- SrBaTi2O6 [P4/mmm]: rigid-ion Morse (force field) average volume per atom 12.4 Å³ per atom
- B6N5As [Cm]: r2SCAN mass density 4.099 g/cm^3, average nearest-neighbor distance ⟨dNN⟩ 1.606 Å, lattice parameter a 10.08 Å, length of lattice vector b 2.687 Å, c-axis lattice parameter 6.533 Å, lattice angle β of the conventional cell 106.2 °
- HfTa3Cr2C6 [C2], no spin: r2SCAN DOS near EF (about ±0.4 eV) 0.622 states/eV per atom
- ZrTiVN [P-6m2]: PBE DOS near EF (about ±0.2 eV) 1.137 states/eV per atom